DFT results

## Zr2PdSb3 (P-4m2, tetragonal), neutral antimony-site vacancy (V_Sb) (5-fold site), 24-atom cell
r²SCAN results
electronic density of states near the Fermi level (within about 0.4 eV): 0.509 states/eV per atom

## W2S3Te (C2/m)
r2SCAN+D3(BJ) results
hole conductivity effective mass (directional harmonic mean): 0.798 m_e

## GeBiTe3 (P2_1/m, monoclinic)
r2SCAN+rVV10 results
a-axis length: 7.208 Å
lattice constant b: 4.197 Å
c-axis length: 10.42 Å
ρ_calc: 7.093 g cm⁻³
mean NN distance: 2.879 Å
β (conventional cell): 99.28 degrees

## Ga3AlP2As2 (Pm, monoclinic)
GGA-PBEsol results
hole conductivity effective mass (directional harmonic mean): 0.197 m_e

## Y3RuGa3Ge2 (P-62m), (10-10) surface, 6.0 Å film
r²SCAN results
mean NN distance: 2.695 Å
film thickness (nucleus to nucleus): 4.779 Å
minimum distance between any two atoms: 2.638 Å

## Zr2Ti3N5 (Immm), (010) surface, 6.6 Å film
PET-OMat-S (machine-learned potential) results
surface formation energy: 1.11 J/m²

## Mg3TiRh4 (P4/mmm, tetragonal), gold-for-rhodium substitution (Au_Rh), 1 in 16
r²SCAN results
electronic density of states near the Fermi level (within about 0.4 eV): 0.327 states/eV per atom

## Hf3Zr3FeBi2 (P-62m, hexagonal)
GGA-PBEsol results
enthalpy of formation: -0.36 eV per atom

## Ag3SbSe3 (R-3, rhombohedral), bismuth-for-antimony substitution (Bi_Sb), 1 in 4
LDA results
remark: doubtful: it includes the strain energy of another functional's geometry
substitution energy: -0.29 eV

## ScCuIn (P-62m, hexagonal), (10-10) slab, 6.3 Å film
HSE results
vacuum work function: 3.86 eV

## In5P4As (R-3m, rhombohedral)
r2SCAN+SOC results
remark: doubtful
electronic density of states near the Fermi level (within about 0.2 eV): 0.406 states/eV per atom

## Ti2TaNbAl10Hg2 (Pmm2, orthorhombic), close pair
HSE results
remark: doubtful: it includes the strain energy of another functional's geometry
defect pairing energy (negative when pairing is favourable): -0.749 eV

## cubic cerium(IV) oxide, (111) slab, 15.6 Å film
HSEsol results
conduction band minimum below the vacuum level: 3.79 eV
expt.: CeO2 (Fm-3m): electron affinity = 4 eV (from conduction band minimum versus vacuum)

## NiCu2Al (R3m, rhombohedral), (11-20) slab, 6.5 Å film
r²SCAN results
mean NN distance: 2.402 Å
film thickness (nucleus to nucleus): 5.669 Å
minimum distance between any two atoms: 2.312 Å

## CaInF6 (Fm-3m, cubic)
vdW-DF3-opt1 results
remark: doubtful: it includes the strain energy of another functional's geometry
enthalpy of formation: -2.67 eV per atom

## Ru8Si9Ge3 (C2)
PET-MAD-S 1.6 (machine-learned potential) results
remark: doubtful: the cell and its end members may not have kept one structure
excess enthalpy over a mechanical mixture of P-4c2 Ru2Ge3 and P-4c2 Ru2Si3: 17.89 meV atom⁻¹

## MgPb3Se2Te2 (R3m, rhombohedral), neutral lead-site vacancy (V_Pb) (site 2 of 3), 32-atom cell, from the pure elements
r²SCAN results
E_f: 2.15 eV

## La4NS3Cl3 (P6_3mc, hexagonal), oxygen-for-nitrogen substitution (O_N), 1 in 4
r²SCAN results
a-axis length: 9.430 Å
c-axis length: 7.048 Å
doped-site bond distance d_avg, averaged over the 4 nearest neighbours: 2.369 Å
relative change in volume per atom: -0.295 %

## LiMnF4 (P21/c), (001) surface, 13.1 Å film
HSE results
surface formation energy: 0.31 J/m²

## Gd2SnS5 (Pbam), Hf substituting for Gd, 1 in 8
r²SCAN results
remark: doubtful
total spin magnetic moment of the cell: 49.09 Bohr magnetons
maximum spin magnetic moment on a single atom: 7.021 Bohr magnetons

## VW3N4 (Pmm2, orthorhombic), neutral tungsten-site vacancy (v_W) (site 2 of 3), 32-atom cell, from the pure elements
PET-OMat-S (machine-learned potential) results
E_f: -1.44 eV

## HgBiAs (P3m1, trigonal), (11-20) slab, 10.2 Å film
HISS+SOC results
remark: doubtful: this k-mesh is coarse for a metal
conduction band minimum below the vacuum level: 4.02 eV

## Li4OCl2 (I4/mmm, tetragonal)
r²SCAN results
atomic volume: 13.0 A^3/atom

## HfZr2 (P6/mmm, hexagonal), neutral zirconium-site vacancy (V_Zr), 36-atom cell
r²SCAN results
mean outward relaxation of the nearest neighbours around the defect: -0.153 Å
maximum displacement of a host atom from its unrelaxed position: 0.569 Å

## Fe2Te (P-3m1, trigonal)
rVV10 results
remark: doubtful
spin-orbit-induced magnetic anisotropy energy (positive for an easy axis): 0.169 meV atom⁻¹
magnetocrystalline anisotropy energy per unit volume (positive values favor an easy axis): 1.486 MJ/m³

## Ti2Sn3S4Se6 (Cm), sheet, 2 layers
rVV10 results
remark: doubtful
conduction band minimum below the vacuum level: 5.69 eV

## TaPt2S3Se3 (P3m1)
optB88-vdW results
electronic density of states near the Fermi level (within about 0.4 eV): 0.255 states/eV per atom

## Ba3Si2As4 (C2/c, monoclinic), (001) slab, 12.9 Å film
GGA-PBEsol results
conduction band minimum below the vacuum level: 3.11 eV

## ZrRu2Sn (Fm-3m)
TPSS results
electronic density of states near the Fermi level (within about 0.4 eV): 0.212 states/eV per atom

## BaSrAl4 (F-43m, cubic), neutral aluminum-site vacancy (V_Al), 24-atom cell
vdW-DF2 results
electronic density of states near the Fermi level (within about 0.4 eV): 0.525 states/eV per atom

## Fr2Te3 (Cmc21), (110) surface, 20.8 Å film
HSE12 results
calculated band gap: 1.70 eV

## distrontium silicide (Sr2Si) (Pnma, orthorhombic), (110) slab, 8.6 Å film
PBEsol+D3(BJ) results
calculated lowest direct bandgap: 0.255 eV